With r2SCAN+rVV10, we obtain for Si(110) with top-site H termination (one H per top Si atom) and 0.8 F per nm² substituted for H (in-plane supercell area: 1.25 nm2) an initial mean Bader charge of surface Si later bonded to 1 added F of 0.67 e, a mean Bader charge of surface Si bonded to 1 added F, after modification of 0.77 e, a mean d(Si–Si) of intact back bonds, pre-modification, surface Si receiving 1 added F of 2.345 angstrom and a mean Si–Si back-bond length after modification, intact back bonds of surface Si bonded to 1 added F of 2.347 angstrom. With r2SCAN, we obtain for an O atom (bonded to 2 In and 1 Zn; 2.87 Å from the defect) at an O vacancy holding two H (charge 0; as two H on metals; the missing O was bonded to 3 Ga; nearest metals Ga at 1.6 Å, Ga at 2.1 Å, Ga at 2.8 Å, Ga at 2.9 Å and Zn at 3.3 Å) in a-InGaZnO₄ model prepared by cooling at 3 K/ps (remark: not checked against measurements; a learned potential made the glass; includes a lasting rearrangement of the glass; with the core hole its sign may differ) an O 1s XPS binding energy shift (initial-state approximation) referenced to the mean of all O sites in the defect-free film of -0.27 eV and an initial-state oxygen 1s core-electron binding energy minus that of the same atom without the defect of -0.40 eV. Calculations on the gas-phase dissociative electron attachment e⁻ + HNiPr2 → NHiPr⁻ + iPr (parent molecule: diisopropylamine) with r2SCAN-D4//ωB97X-D3(BJ) (remark: not checked against measurements) yield a thermochemical onset at 0 K of 2.39 eV. Calculations on a Nb atom occupying a Si lattice site in quartz (silica) in P3₂21 (total magnetization (μB): 0 for q = +1, 1 for q = 0) with HSE06 (remark: such values missed their lab check) yield a PL FWHM (0 K, hole capture, initial charge 0) of 0.65 eV. With scalar-relativistic PBE0, we obtain for a free pair of neutral bromine and rubidium atoms (CM-frame energies, classical scattering off the repulsive wall of the lowest electronic state found) (remark: not checked against measurements) a cross section for momentum transfer at an energy of 100 eV of 4.93 Å², a cross section for momentum transfer at an energy of 300 eV of 2.90 Å², a cross section for momentum transfer at an energy of 1000 eV of 1.50 Å² and a cross section for momentum transfer at an energy of 3000 eV of 0.787 Å². With DD-RSH-CAM, we obtain for an Ag atom occupying an Al lattice site in wurtzite aluminum nitride in P6₃mc a nearest-neighbor Ag-N distance (charge state -1) of 2.15 angstrom, a magnitude of the Ag displacement from its lattice site for defect charge -1 of 0.01 angstrom, a nearest-neighbor Ag-N distance (charge state -2) of 2.24 angstrom and a magnitude of the Ag displacement from its lattice site for defect charge -2 of 0.11 angstrom. With LAK ΔSCF on r2SCAN geometries, we obtain for an O atom (neighbours Ga at 1.80 Å (which has 4 O), Ga at 1.86 Å (4 O), Zn at 1.96 Å (4 O); 3.42 Å from the defect) at interstitial H (charge -1; as H on metal; nearest metals Zn at 1.7 Å, Zn at 1.8 Å, Ga at 2.2 Å, Zn at 2.9 Å and Zn at 3.1 Å) in amorphous oxide with a metal composition of In:Ga:Zn = 1:1:2 (remark: not checked against measurements; a learned potential made the glass; usually not the lowest form at this charge; includes a lasting rearrangement of the glass; without the cell's charged background, about 0.2 eV higher per unit of positive charge) a XPS chemical shift ΔEb of the O 1s level relative to its mean in the defect-free film of 0.35 eV. With r2SCAN+rVV10//rev-vdW-DF2, we obtain for Ni(111) with adsorbed AlH₃(N(CH₃)₃) (remark: the same calculation in rev-vdW-DF2 missed its lab check on binding energies) a harmonic free energy of adsorption at 10 Pa and 200 °C of -1.97 eV, a harmonic free energy of adsorption at 10 Pa and 300 °C of -1.71 eV and a harmonic free energy of adsorption at 10 Pa and 400 °C of -1.45 eV. With B3LYP-D4/C-PCM, we obtain for the intermediate in the aqueous cleavage of the Si-C bond of Si(OH)F2-CH2SiH3 (a cluster model of SiC or SiCO) by acid hydrolysis with H3O⁺ (3 further explicit waters, etchant at 1 mol/L, associative path; at this point: adduct) (remark: a structure keeps a stray imaginary mode) a silicon–carbon separation along the bond to the leaving group of 1.849 angstrom. With r2SCAN+rVV10, we obtain for tetragonal ZrO₂ (P42/nmc) whose O sites are 1.56% vacant, uncompensated (lattice-matched to the (001) plane of the polar phase at 0% biaxial strain, in its own lowest-energy orientation, Zr₃₂O₆₃ supercell) (remark: this method missed its lab check) an average clamped static dielectric constant of 51.9, a static ε^S33 in the film frame, with the fourfold axis in the film plane of 69.4, a smallest eigenvalue of the static εr tensor at zero strain change of 18.0, an intermediate principal static dielectric constant at constant strain of 67.9 and a largest principal static relative permittivity ε^S of 69.8. Calculations on Ru2Al3 in I4/mmm with rev-vdW-DF2 yield an enthalpy of formation at 298 K (harmonic approximation) of -0.667 eV per atom. With rev-vdW-DF2, we obtain for the reaction SiF2N(CH3)2* → SiFN(CH3)2* + F* on Si-terminated NiSi2(111) a dTS(Si-F), breaking bond of 2.02 angstrom, an absolute value of the transition-state imaginary frequency, frozen slab of 152 cm⁻¹, a net charge on the adsorbate at the saddle point (Bader partitioning) of -0.67 e and an E_ZPE(TS) − E_ZPE(IS) of -0.04 eV. With LAK, we obtain for Pt3Tl2 in P63/mmc (r2SCAN structure) a mean Fermi velocity vF of 5.90 ×10⁵ m/s. With rev-vdW-DF2, we obtain for the HfCl₄ adsorption complex on O-terminated TiN(111), with the O overlayer continuing the N sublattice at 1 ML and one third of its atoms bonded to H (adsorbed without dissociation, 1.08/nm²) (remark: not checked against measurements; an idealized termination) an adsorption energy (negative if bound) of -1.14 eV. Calculations on the aqueous cleavage of the Si-O bond of Si(OSiH3)F2-OSiH3 (a cluster model of SiO2) by H2F3⁻ (3 further explicit waters, etchant at 1 mol/L, associative path) with LC-ωPBE-D3(BJ)/SMD//B3LYP-D4 (remark: this method missed its lab check) yield a TS4 Gibbs energy ΔG referenced to the separate reactants at 25 °C (Si–O bond rupture) of 22.8 kJ mol⁻¹ and a Gibbs free energy of the product complex relative to the separated reactants at 25 °C of 2.6 kJ mol⁻¹. With optB88-vdW//rev-vdW-DF2, we obtain for the reaction Ru(Me-amd)2(CO)2(g) + 6 Al(CH3)3(g) → RuAl6(s) + 2 CH3CHNCH3(g) + CH2NH(g) + HCN(g) + 2 CO(g) + 18 CH3(g) (Me-amd: N,N'-dimethylacetamidinate) (remark: this method missed its lab check, putting depositions too far uphill) an electronic energy of reaction of 34.98 eV, a free energy change of the reaction at 200 °C, 1 bar of each gas of 22.02 eV, a free energy change of the reaction at 300 °C, 1 bar of each gas of 19.72 eV and a free energy change of the reaction at 400 °C, 1 bar of each gas of 17.45 eV.